methylated amorphous SiO2 (a model of SiOCH), with 2.8 Si-CH3 and 1.4 OH per nm², reaction Co(CO)3(NO) → Co(CO)2(NO)* + CO, 1.45 nm² cell, gas at 10 Pa by transition-state theory on HSE06-D3(BJ)//r²SCAN+rVV10 (remark: r2SCAN+rVV10 missed its lab check on sticking probabilities; its electronic state is in doubt; one patch of a glass that a learned potential made; the slab may have a lower form) => log10 of the site-normalized net reaction rate in s⁻¹ at 150 °C, with competing channels neglected -10.5, log10 of the site-normalized net reaction rate in s⁻¹ at 250 °C, with competing channels neglected -8.4, log10 of the site-normalized net reaction rate in s⁻¹ at 350 °C, with competing channels neglected -6.9, log10 of the site-normalized net reaction rate in s⁻¹ at 450 °C, with competing channels neglected -5.9